{"compound": "gaseous Nb(NtBu)(OH)2⁺", "system": "singlet, cation of: (tert-butylimido)dihydroxoniobium", "method": "ωB97X-D3(BJ)", "Hirshfeld charge on Nb [e]": 1.20, "NtBu Hirshfeld charge [e]": 0.00, "net charge of each hydroxo group from Hirshfeld population analysis [e]": -0.10}